Simulation summary

tetragonal GaPd14V [P4/mmm, #123], neutral missing palladium atom (site 5 of 5), supercell size: 32 atoms; DFT-PBEsol; density of electronic states g(E) within roughly 0.4 eV on either side of the Fermi level 1.084 states/eV per atom
cubic AgMg2Ni [Fm-3m, #225], neutral missing magnesium atom, supercell size: 32 atoms; DFT-PBEsol; density of electronic states g(E) within roughly 0.4 eV on either side of the Fermi level 0.451 states/eV per atom
IrO2 [P42/mnm], Co substituting for Ir, 25% Co; TM; density of electronic states g(E) within roughly 0.4 eV on either side of the Fermi level 0.485 states/eV per atom
cubic PdSn2 [Fm-3m, #225]; DFT-HSE06 (remark: doubtful); density of electronic states g(E) within roughly 0.4 eV on either side of the Fermi level 0.299 states/eV per atom
rhombohedral Al2Cu3Ni3 [R3m, #160]; rMS-RPBEl; density of electronic states g(E) within roughly 0.4 eV on either side of the Fermi level 0.529 states/eV per atom
NbS2Te2W, selenium replacing sulfur (next to 2 Nb and 1 W) in a sheet, substitution level 1/12; r2SCAN+SOC (remark: doubtful: the cells may differ in a second way, such as a distortion that only some of them made, so their differences needn't come from the stated change); density of electronic states g(E) within roughly 0.4 eV on either side of the Fermi level 0.479 states/eV per atom
rhombohedral S2Se2TaW [R3m, #160]; DFT (LDA) (remark: doubtful: the average over energy may be far from the value at the Fermi level itself, and can even change the other way); density of electronic states g(E) within roughly 0.4 eV on either side of the Fermi level 0.366 states/eV per atom
monoclinic AsSc3Te [P21/m, #11], indium replacing scandium (12-fold site), substitution level 1/18; r2SCAN+SOC; density of electronic states g(E) within roughly 0.4 eV on either side of the Fermi level 0.696 states/eV per atom
Ru2Co11NiZn2 [I4/mmm]; DFT-r2SCAN; density of electronic states g(E) within roughly 0.4 eV on either side of the Fermi level 0.865 states/eV per atom; spin polarization near the Fermi level -48.66 %; maximum local spin moment 1.892 Bohr magnetons
tetragonal AlInZr6 [P4/mmm, #123], zinc replacing indium, substitution level 1/4; DFT-PBEsol; density of electronic states g(E) within roughly 0.4 eV on either side of the Fermi level 0.862 states/eV per atom
Sr2NiCuP2 [P-6m2], neutral P interstitial, 24-atom cell; DFT-PBEsol; density of electronic states g(E) within roughly 0.4 eV on either side of the Fermi level 0.314 states/eV per atom
triclinic Au8Ga2Mg [P-1, #2]; DFT (LDA); density of electronic states g(E) within roughly 0.4 eV on either side of the Fermi level 0.263 states/eV per atom
MnGa4 [R-3m], Ti substituting for Ga, 1 in 24; DFT-HSE06; density of electronic states g(E) within roughly 0.4 eV on either side of the Fermi level 0.231 states/eV per atom; spin polarization near the Fermi level 2.15 %; total magnetic moment per cell 1.74 Bohr magnetons; maximum local spin moment 2.687 Bohr magnetons
tetragonal InIr2Mg [P4/mmm, #123]; DFT-HSE06; density of electronic states g(E) within roughly 0.4 eV on either side of the Fermi level 0.235 states/eV per atom
tetragonal Ni3PtSi4Zr2 [P-4m2, #115], neutral silicon-on-platinum antisite, supercell size: 40 atoms; vdW-DF2; density of electronic states g(E) within roughly 0.4 eV on either side of the Fermi level 0.422 states/eV per atom
monoclinic IrLa2NaO6 [P21/c, #14]; DFT-PBEsol; density of electronic states g(E) within roughly 0.4 eV on either side of the Fermi level 0.448 states/eV per atom; spin polarization near the Fermi level -59.73 %; maximum local spin moment 0.900 Bohr magnetons
monoclinic AsIn5P4 [C2/m, #12], neutral oxygen at an interstitial site, supercell size: 30 atoms; DFT-r2SCAN; density of electronic states g(E) within roughly 0.4 eV on either side of the Fermi level 0.350 states/eV per atom
tetragonal Nb2PtTi [P42/mmc, #131], tungsten replacing titanium, substitution level 1/8; GAM; density of electronic states g(E) within roughly 0.4 eV on either side of the Fermi level 0.992 states/eV per atom
delta′-NTi2; DFT (LDA); density of electronic states g(E) within roughly 0.4 eV on either side of the Fermi level 0.490 states/eV per atom
tetragonal Ag3CuZn12 [P4/mmm, #123], cadmium replacing zinc (site 2 of 5), 8.33% Cd substitution; DFT-HSE06; density of electronic states g(E) within roughly 0.4 eV on either side of the Fermi level 0.241 states/eV per atom
monoclinic CoFe5 [P2/m, #10]; PBEsol+SOC; density of electronic states g(E) within roughly 0.4 eV on either side of the Fermi level 0.794 states/eV per atom; maximum local spin moment 2.585 Bohr magnetons; largest absolute orbital contribution to an atom's magnetic moment 0.076 Bohr magnetons
monoclinic Ag6CaIn6 [C2/m, #12], zinc replacing silver (site 1 of 2), substitution level 1/12; DFT-r2SCAN; density of electronic states g(E) within roughly 0.4 eV on either side of the Fermi level 0.309 states/eV per atom
trigonal MoN4TiV2 [P3m1, #156], neutral missing titanium atom, supercell size: 32 atoms; DFT-r2SCAN; density of electronic states g(E) within roughly 0.4 eV on either side of the Fermi level 0.418 states/eV per atom
tetragonal Ag2Pd5Te [I4mm, #107], iodine replacing tellurium, substitution level 1/4; DFT-PBEsol; density of electronic states g(E) within roughly 0.4 eV on either side of the Fermi level 0.510 states/eV per atom